RbCrSe₂O₈ in P-3, #147, FM configuration by HSE06 → computed band gap 4.69 eV
BaMgAgGa in R3m, #160, +3.6% axial strain in the [0001] direction by r2SCAN → lattice constant a 4.709 Å, lattice constant c 18.21 Å, density 4.832 g/cm³, mean distance to the nearest neighbour 2.915 Å, shortest distance from Ag to its first shell of neighbours 2.743 Å, longest distance from Ag to its first shell of neighbours 2.870 Å
Mn₂Ag₂AsS₆ in C2, #5 by r2SCAN (remark: doubtful) → density of states within about 0.4 eV of the Fermi level 0.278 states/eV per atom, spin polarisation near the Fermi level 74.98 %
TiWPtCu in Pm, #6 by r²SCAN+rVV10 → density of states within about 0.2 eV of the Fermi level 0.592 states/eV per atom
Al₃Sb₂Se in Immm, #71 by r2SCAN → formation energy -0.18 eV/atom
NpCuSbO in P4/nmm, +3.6% shear strain between [110] and [001] by WC → density of states within about 0.2 eV of the Fermi level 1.530 states/eV per atom, spin polarisation near the Fermi level 86.79 %, largest spin moment on one atom 3.184 μB
CuNCO in Cm, #8, +2.4% axial strain in the [010] direction by r2SCAN (remark: doubtful) → hole mass (harmonic mean over directions) 4.060 m_e
Cs2PdH6 in Fm-3m, on the lattice of Rb2PdH6 by SOGGA → shear modulus (Hill average) 4.76 GPa, Young's modulus (Hill average) 13.42 GPa, elastic constant C11 30.69 GPa, elastic constant C12 22.21 GPa, elastic constant C44 5.14 GPa
AgCuCl6 in R-3 by r2SCAN → lattice constant a 6.162 Å, lattice constant c 16.30 Å, density 3.570 g/cm³, mean distance to the nearest neighbour 2.346 Å, shortest distance from Cl to its first shell of neighbours 2.329 Å, longest distance from Cl to its first shell of neighbours 2.470 Å
Br₃F in Cmc2₁, #36 by LDA → hole mass (harmonic mean over directions) 3.196 m_e
MgCrRh₂ in P4/mmm, #123 by HSE06 → volume 14.3 Å³/atom
Ge₅Si₄C in Imm2, #44 by r2SCAN → longest distance from Ge to its first shell of neighbours 2.399 Å